KNa$_2$NiO$_2$ in I4/mmm
functional: HSE06 hybrid DFT
magnetic moment: 0.17 Bohr magnetons per atom

Pt$_4$Co$_3$NiGa$_4$ in P$\bar{1}$
functional: r2SCAN meta-GGA
magnetic moment: 0.42 Bohr magnetons per atom

VSnPtS$_6$ in Cm, nanosheet, 2-layer-thick film
functional: rVV10
magnetic moment: 0.11 Bohr magnetons per atom

FeCo$_2$Ni$_2$ (110) surface in I4mm, 3.5 Å thin film
functional: DFT (PBEsol)
magnetic moment: 1.56 Bohr magnetons per atom

VCoSi in R-3m, (11-20) surface, 7.5 Å film
functional: r2SCAN meta-GGA
remark: doubtful
magnetic moment: 0.33 Bohr magnetons per atom

Co$_2$Pt in I4/mmm
functional: DFT (PBEsol)
magnetic moment: 1.24 Bohr magnetons per atom

Cs$_2$MnCl$_6$ (110) surface in Fm$\bar{3}$m, 14.3 Å thin film
functional: DFT (PBEsol)
magnetic moment: 0.33 Bohr magnetons per atom

NiC$_4$N$_2$H$_8$O$_4$ in C2/m, nanosheet, 2-layer-thick film
functional: rVV10
magnetic moment: 0.11 Bohr magnetons per atom

Cr$_2$GaC (11$\bar{2}$0) surface in R$\bar{3}$m, 5.7 Å thin film
functional: DFT (PBEsol)
magnetic moment: 0.54 Bohr magnetons per atom

CsRbMn2Br6 in P-6m2
functional: DFT-LDA
remark: not the ground state
magnetic moment: 1.00 Bohr magnetons per atom

MnGaGe (001) surface in I4/mmm, 11.5 Å thin film
functional: DFT (PBEsol)
magnetic moment: 0.65 Bohr magnetons per atom

EuPd3, (111) film, about 7 Å thick, with Y for the outermost Eu
functional: DFT (PBEsol)
magnetic moment: 0.54 Bohr magnetons per atom